First-principles data

ZnPbSn2P3Sb (P1), +1% biaxial strain in the (100) plane by PET-OMAD-S (machine-learned potential) => E(ε) − E(0) 0.328 meV atom⁻¹, direction-averaged in-plane stress σip (positive for tension) 0.220 GPa
chalcopyrite CdSnAs2 (I-42d), +1% uniaxial strain along [110] by DFT (LDA) => E(ε) − E(0) 0.619 meV atom⁻¹, tension-positive uniaxial stress 0.729 GPa
ordered In0.25Ga0.75P0.25Sb0.5As0.25 (No. 25), -1% uniaxial strain along [001] by DFT-PBEsol => E(ε) − E(0) 0.531 meV atom⁻¹, tension-positive uniaxial stress -0.609 GPa
ordered BaHf0.5Zr0.5O3 (No. 225), -3% biaxial strain in the (001) plane by DFT-PBEsol => E(ε) − E(0) 35.02 meV atom⁻¹, direction-averaged in-plane stress σip (positive for tension) -13.54 GPa
anti-CdI2-type Ti2O (No. 164), +2% uniaxial strain along [1-100], other dimensions held by SevenNet-l3i5 (machine-learned potential) => E(ε) − E(0) 5.010 meV atom⁻¹, tension-positive uniaxial stress 6.437 GPa
rock-salt ZnO (No. 225), +1.5% biaxial strain in the (110) plane, other dimensions held by AM05 => E(ε) − E(0) 5.436 meV atom⁻¹, direction-averaged in-plane stress σip (positive for tension) 5.659 GPa
rutile GeO2 (No. 136), +1.8% shear strain between [001] and [100] by AM05 => E(ε) − E(0) 1.322 meV atom⁻¹, shear stress σs 2.407 GPa
Ba2LaRuO6 (No. 148), +1% uniaxial strain along [0001] by PET-OMat-S+D3(BJ) (machine-learned potential) (remark: not the ground state) => E(ε) − E(0) 0.486 meV atom⁻¹, tension-positive uniaxial stress 0.974 GPa
LaLuCu2O2Se2 (No. 99), -2.4% uniaxial strain along [100] by PET-MAD-S 1.6 (machine-learned potential) => E(ε) − E(0) 4.041 meV atom⁻¹, tension-positive uniaxial stress -3.243 GPa
rhombohedral Sb2Te3 (No. 166), +3.6% shear strain between [1-100] and [11-20] by rVV10 => E(ε) − E(0) 3.561 meV atom⁻¹, shear stress σs 0.929 GPa
Si7C (P-4m2), -2.4% biaxial strain in the (110) plane, other dimensions held by DFT-HSE06 => E(ε) − E(0) 17.83 meV atom⁻¹, direction-averaged in-plane stress σip (positive for tension) -7.171 GPa
MgZrIrIn (No. 216), +3% uniaxial strain along [110] by TM => E(ε) − E(0) 7.368 meV atom⁻¹, tension-positive uniaxial stress 4.531 GPa
rutile HfO2, +2% biaxial strain in the (001) plane, other dimensions held by LAK => E(ε) − E(0) 12.96 meV atom⁻¹, direction-averaged in-plane stress σip (positive for tension) 8.882 GPa
TaAs (No. 109), +3% shear strain between [001] and [110] by DFT-PBEsol => E(ε) − E(0) 4.115 meV atom⁻¹, shear stress σs 2.650 GPa
yuanjiangite (AuSn), -2.4% biaxial strain in the (0001) plane by DFT-PBEsol (remark: doubtful) => E(ε) − E(0) 13.54 meV atom⁻¹
Al2SiS (I-42d), -2% uniaxial strain along [100] by DFT-PBEsol => E(ε) − E(0) 1.455 meV atom⁻¹, tension-positive uniaxial stress -1.015 GPa
B2NP (P-4m2), +1.2% biaxial strain in the (110) plane by vdW-DF2 => E(ε) − E(0) 3.989 meV atom⁻¹, direction-averaged in-plane stress σip (positive for tension) 5.911 GPa
ordered Mg0.4Hg0.4Zn0.2S (No. 160), -0.75% biaxial strain in the (11-20) plane by DFT-r2SCAN => E(ε) − E(0) 0.777 meV atom⁻¹, direction-averaged in-plane stress σip (positive for tension) -0.712 GPa
Hg2Zn2Se3Te (Cm), +2.4% biaxial strain in the (001) plane by DFT-PBEsol => E(ε) − E(0) 6.282 meV atom⁻¹, direction-averaged in-plane stress σip (positive for tension) 1.555 GPa
Zn3S2Se (No. 160), +4.5% biaxial strain in the (0001) plane by DFT (LDA) => E(ε) − E(0) 34.47 meV atom⁻¹, direction-averaged in-plane stress σip (positive for tension) 5.753 GPa
Cu2SnTe3 (No. 44), +3% biaxial strain in the (010) plane by HSE12s => E(ε) − E(0) 14.48 meV atom⁻¹, direction-averaged in-plane stress σip (positive for tension) 2.541 GPa
Sr2HgO2Cl2 (C2/m), -0.5% biaxial strain in the (001) plane by DFT-PBEsol => E(ε) − E(0) 0.096 meV atom⁻¹, direction-averaged in-plane stress σip (positive for tension) -0.149 GPa
B2 PdAl (No. 221), +3.38% shear strain between [110] and [001] by MEAM (force field) => E(ε) − E(0) 3.124 meV atom⁻¹, shear stress σs 2.244 GPa
ZrAuGa (F-43m), +1.5% uniaxial strain along [001] by DFT-r2SCAN => E(ε) − E(0) 1.417 meV atom⁻¹, tension-positive uniaxial stress 1.490 GPa